crystal, case, functional, remark, d_Cl-Ti [Å], minimum adsorbate–substrate bond length d(Cl–Zn) [Å], longest Cl–Zn bond length to the surface [Å], vertical distance above the highest heavy atom of the adsorbate-free surface [Å]
"fluorinated w-ZnO(10-10), 11.9 F nm⁻²", "Cl atom (in Cl3Ti; bonded to Ti, and to 2 Zn of the surface) of reacted TiCl4 (split into Cl3Ti (on F, O and Zn) and Cl (on Zn)), coverage 0.75 per nm²", r2SCAN+rVV10, "the surface is metastable, as it has a lower form; other products may be lower", 2.61, 2.35, 2.47, 0.4